## Ga2CuLaIn [I-4m2]
AM05 results
density of electronic states g(E) within roughly 0.2 eV on either side of the Fermi level: 0.265 states/eV per atom

## Ta2Pb [I4/mmm]
r2SCAN+SOC results
density of electronic states g(E) within roughly 0.2 eV on either side of the Fermi level: 0.371 states/eV per atom
average vF: 4.827 10⁵ m/s

## Mo3Nb [Immm], under 8 GPa
BLYP results
density of electronic states g(E) within roughly 0.2 eV on either side of the Fermi level: 0.551 states/eV per atom
average vF: 7.243 10⁵ m/s

## 1T-MnSe2, +2.25% biaxial (0001) strain at constant perpendicular cell length
r2SCAN+rVV10 results
density of electronic states g(E) within roughly 0.2 eV on either side of the Fermi level: 0.263 states/eV per atom
average vF: 4.421 10⁵ m/s
spin polarisation near the Fermi level: 77.87 %
maximum local spin moment: 3.520 μ_B
elastic strain energy: 8.509 meV per atom
mean in-plane normal stress in the tension-positive convention: 2.775 GPa
experiment: unstrained MnSe2 (cubic, Pa-3): ordered moment = 5 μB (for Mn, 4.2 K)

## Nb4MoN5 [P-6m2]
LDA results
density of electronic states g(E) within roughly 0.2 eV on either side of the Fermi level: 0.230 states/eV per atom

## ordered Hf0.5Zr0.5VGe [I4mm]
r2SCAN+SOC results
density of electronic states g(E) within roughly 0.2 eV on either side of the Fermi level: 0.476 states/eV per atom

## Mo, -1% axial strain in the [110] direction
HLE17 results
density of electronic states g(E) within roughly 0.2 eV on either side of the Fermi level: 0.737 states/eV per atom
average vF: 7.650 10⁵ m/s

## WVTi2N2 [P4mm], cell parameters taken from Ti2TaWN2
r²SCAN results
density of electronic states g(E) within roughly 0.2 eV on either side of the Fermi level: 0.671 states/eV per atom
Drude ħω_p (rms average over x, y and z): 4.420 eV
ωp (basal plane): 5.175 eV
ħω_p,c: 2.246 eV
(ρλ)_avg over directions: 10.70 10⁻¹⁶ Ω m²
ρλ perpendicular to the c-axis: 8.108 10⁻¹⁶ Ω m²

## Zn3Pt5 [R-3m]
MS0 results
density of electronic states g(E) within roughly 0.2 eV on either side of the Fermi level: 0.370 states/eV per atom

## beta-SrSi2 [I41/amd]
PBEsol+D3(BJ) results
density of electronic states g(E) within roughly 0.2 eV on either side of the Fermi level: 0.305 states/eV per atom

## Zn2AgBa [Fm-3m], cell parameters taken from BaMgZn2
HSE12s results
density of electronic states g(E) within roughly 0.2 eV on either side of the Fermi level: 0.871 states/eV per atom
average vF: 4.372 10⁵ m/s

## GaWHf [Imma]
LDA results
density of electronic states g(E) within roughly 0.2 eV on either side of the Fermi level: 0.660 states/eV per atom

## TiF [R-3m], at 6 GPa
r2SCAN+D3(BJ) results
density of electronic states g(E) within roughly 0.2 eV on either side of the Fermi level: 0.303 states/eV per atom
average vF: 1.706 10⁵ m/s

## PbHgAg2S2TeSe [P1]
LDA results
density of electronic states g(E) within roughly 0.2 eV on either side of the Fermi level: 0.231 states/eV per atom

## MgGa2ZnBa [I-4m2], cell parameters taken from BaZnGa2Al
r²SCAN results
density of electronic states g(E) within roughly 0.2 eV on either side of the Fermi level: 0.403 states/eV per atom
Drude ħω_p (rms average over x, y and z): 4.946 eV
ωp (basal plane): 4.704 eV
ħω_p,c: 5.397 eV
(ρλ)_avg over directions: 15.60 10⁻¹⁶ Ω m²
ρλ perpendicular to the c-axis: 16.44 10⁻¹⁶ Ω m²

## AlTiAu2 [Fm-3m]
HSE06 results
density of electronic states g(E) within roughly 0.2 eV on either side of the Fermi level: 0.355 states/eV per atom
average vF: 6.051 10⁵ m/s

## Al3Ru4Mo [P4/mmm]
LDA results
density of electronic states g(E) within roughly 0.2 eV on either side of the Fermi level: 0.418 states/eV per atom

## Lu3YSb2Se2 [Cm], cell parameters taken from YLu3Sb2Te2
r²SCAN results
density of electronic states g(E) within roughly 0.2 eV on either side of the Fermi level: 0.423 states/eV per atom

## Al3PtHf3Si2 [P-62m]
rVV10 results
density of electronic states g(E) within roughly 0.2 eV on either side of the Fermi level: 0.746 states/eV per atom

## BaMg2PtSi [I4mm]
r2SCAN+rVV10 results
density of electronic states g(E) within roughly 0.2 eV on either side of the Fermi level: 0.400 states/eV per atom

## CuPd2Zn [Fm-3m], cell parameters taken from MgPd2Cu
HISS+SOC results
density of electronic states g(E) within roughly 0.2 eV on either side of the Fermi level: 0.120 states/eV per atom

## MgIr3 [Cmmm], cell parameters taken from Ir3Zn
GGA-PBEsol results
density of electronic states g(E) within roughly 0.2 eV on either side of the Fermi level: 0.735 states/eV per atom
average vF: 5.193 10⁵ m/s
Drude ħω_p (rms average over x, y and z): 7.174 eV
(ρλ)_avg over directions: 6.533 10⁻¹⁶ Ω m²

## VHf3N4 [Pmmm]
PBEsol+SOC results
remark: doubtful: the run may have ended in a false, metastable or unconverged electronic or spin state
density of electronic states g(E) within roughly 0.2 eV on either side of the Fermi level: 0.495 states/eV per atom
maximum local spin moment: 0.001 μ_B

## W2TaTi [F-43m]
r2SCAN+SOC results
density of electronic states g(E) within roughly 0.2 eV on either side of the Fermi level: 1.097 states/eV per atom
average vF: 5.138 10⁵ m/s